First-principles data

SrCa7V6O14 [R-3] by r2SCAN+U → bulk modulus 137 GPa
NiVF4 [I4/mmm] by r2SCAN+U → density 4.33 g/cm³, energy above competing phases 257 meV/atom
B2O3 (boron trioxide) [Pbcn] by DFT (r2SCAN) → density 3.09 g/cm³, energy above competing phases 23 meV/atom, cohesive energy 6.70 eV/atom; vs experimental value: B2O3 (amorphous, vitreous): density = 1.81 g/cm³; B2O3 (phase not stated): cohesive energy = 3145.7 kJ/mol (298 K, standard enthalpy of atomisation)
Ru3H [P6_322] by DFT (r2SCAN) → net moment 0.0 μB/atom
LaCo4B4 [P4_2/n], (100)-oriented surface, spin polarisation off by DFT (r2SCAN) → work function 2.7 eV
P3N5 [P21/c] by DFT (r2SCAN) → shear modulus 86 GPa, Young's modulus 195 GPa
Ag2SrAs2O7 [C2] by a learned potential, on a structure that the potential relaxed and DFT didn't → volume by a learned potential, on a structure that it relaxed and DFT didn't 14.65 Å³ per atom, formation energy by a learned potential, on a structure that it relaxed and DFT didn't -1.587 eV per atom, energy above rivals by a learned potential, on a structure that it relaxed and DFT didn't 31 meV per atom
CuSc3O6 [P-1] by DFT (r2SCAN) → energy of formation -3.0 eV/atom
BaB3C2N [C2] by SCAN → energy of formation -0.7 eV/atom
Zn3NiS5 [Pmn21] by r2SCAN+rVV10 → energy above competing phases 49 meV/atom, cohesive energy 3.57 eV/atom
Mn2Fe4O3(PO4)3 [C2/c] by r2SCAN+U → volume 11 Å³/atom
CrSe (chromium(II) selenide) [P4/nmm] by r2SCAN+rVV10 → net moment 0.0 μB/atom
TbTm4OsTe4 [P2_1/m] by r2SCAN+rVV10 → volume 28 Å³/atom
MgSc2WTe6 [P1] by r2SCAN+rVV10 → volume 29 Å³/atom
MgAl2O4 (magnesium aluminate) [I-42d] by DFT (r2SCAN) → bulk modulus 144 GPa; vs experimental value: MgAl2O4 (spinel, Fd-3m): bulk modulus = 196.9 GPa
Ta2VC2 [R-3m] by DFT (r2SCAN) → bulk modulus 271 GPa
Y4InN5 [I4/mmm] by DFT (r2SCAN) → volume 14 Å³/atom
FePtAl2 [Fm-3m], double counting: fixed, bands: pbesol, kelvin: 600 by PBEsol+DMFT at 600 K with a fixed double counting → magnetic ions' share of the states at the poorer edge of the gap by DMFT, taken as 0 if there is no gap or a wide band sets it 0.00 %
YCF7 [P2_1] by r2SCAN+rVV10 → density 3.30 g/cm³, energy above competing phases 64 meV/atom, cohesive energy 5.11 eV/atom
Na3SbTeSe3 [R3m] by G0W0 from r2SCAN (with r2SCAN's spin-orbit coupling added) → calculated least direct gap by G0W0 with spin-orbit coupling 1.94 eV, calculated excess of the least direct gap over the band gap by G0W0 with spin-orbit coupling 0.00 eV
MnCoRu4Sn2 [P4/mmm] by DFT (r2SCAN) → net moment 1.0 μB/atom
Nb3InBi [R-3m] by r2SCAN+rVV10 → volume 22 Å³/atom
beta-RhBi2 by r2SCAN+rVV10 → shear modulus 20 GPa, Young's modulus 53 GPa
Fe5Co3 [Im-3m] by DFT (r2SCAN) → shear modulus 122 GPa, Young's modulus 306 GPa
Cs3(AsF6)F [P4/mbm], (110)-oriented surface by r2SCAN+rVV10 → surface energy 0.1 J/m2
Cs8In11I [R-3c] by r2SCAN+rVV10 → bulk modulus 13 GPa
BaSrAg2Bi2 [Pnnm] by r2SCAN+rVV10 → net moment 0.0 μB/atom
Mg3NTe2 [P4/nmm] by r2SCAN+rVV10 → energy above competing phases 69 meV/atom
CoScVS4 [Cm] by r2SCAN+rVV10 → energy of formation -1.3 eV/atom
WMoO6 [P2_12_12_1], element: O by DFT (r2SCAN) → mean screening shift of O 1s 1.09 eV
Cu2MoO5 [P-1] by r2SCAN+U → volume 12 Å³/atom
Sr2CuTaO6 [R-3] by PBE0 → largest atomic moment 1.16 μB, magnetisation 0.00 T, lead of parallel spins over the best other order -50 meV per magnetic atom